When a vacancy of N next to interstitial H in Si2N2O (space group Cmc21) (charge +1, spin 1/2, about C1 symmetry, nucleus: N with 3 Si at 1.70 to 1.73 Å, 3.17 Å from the atom with the most spin) is calculated with r2SCAN on HSE06 geometries (remark: this charge is never the stable one; in a test radical the isotropic part was over 25% off the all-electron value), the ¹⁴N isotropic hyperfine coupling constant is 18.6 MHz and the axial part b of the ¹⁴N hyperfine interaction (A∥ = a_iso + 2b) is 2.84 MHz. When a Ti-on-Si substitution in β-Si3N4 (charge -2, spin 1, about Cs symmetry, nucleus: N with 3 Si at 1.72 to 1.76 Å, 3.25 Å from the atom with the most spin) is calculated with r2SCAN on HSE06 geometries (remark: in a test radical the isotropic part was over 25% off the all-electron value), the ¹⁴N isotropic hyperfine coupling constant is 5.58 MHz and the axial part b of the ¹⁴N hyperfine interaction (A∥ = a_iso + 2b) is 0.40 MHz. When a N monovacancy in wurtzite AlN (charge 0, spin 1/2, about Cs symmetry, nucleus: N with 4 Al at 1.88 to 1.90 Å, 3.59 Å from the atom with the most spin, mean of 2 alike) is calculated with PBEsol on HSE06 geometries, the ¹⁴N isotropic hyperfine coupling constant is 8.55 MHz, the axial part b of the ¹⁴N hyperfine interaction (A∥ = a_iso + 2b) is 1.00 MHz, the ¹⁴N nuclear quadrupole coupling constant is 0.21 MHz and the spin density integrated over the atom's Voronoi cell is 0.023 electrons. We ran HSE06 hybrid DFT on a complex of the N self-interstitial and the N self-interstitial in wurtzite GaN (space group P63mc) (charge +1, spin 1/2, about C1 symmetry, nucleus: N with 2 N at 1.34 to 1.40 Å and 1 Ga at 1.87 Å, part of the defect and with the most spin, mean of 2 alike) and found that its ¹⁴N isotropic hyperfine coupling constant is 24.6 MHz, its axial part b of the ¹⁴N hyperfine interaction (A∥ = a_iso + 2b) is 23.1 MHz, its ¹⁴N nuclear quadrupole coupling constant is 4.28 MHz, its nuclear quadrupole coupling asymmetry η is 0.59, its spin density integrated over the atom's Voronoi cell is 0.378 electrons and its integrated s spin density inside the atomic PAW sphere is 0.013 electrons. When the B self-interstitial in c-BN (charge +2, spin 1/2, about C3v symmetry, nucleus: N with 4 B at 1.57 Å, 2.26 Å from the atom with the most spin) is calculated with HSE06 hybrid DFT (remark: this charge is never the stable one), the ¹⁴N isotropic hyperfine coupling constant is 17.0 MHz, the axial part b of the ¹⁴N hyperfine interaction (A∥ = a_iso + 2b) is 0.48 MHz, the ¹⁴N nuclear quadrupole coupling constant is -0.31 MHz, the nuclear quadrupole coupling asymmetry η is 0.00, the spin density integrated over the atom's Voronoi cell is 0.013 electrons and the integrated s spin density inside the atomic PAW sphere is 0.005 electrons.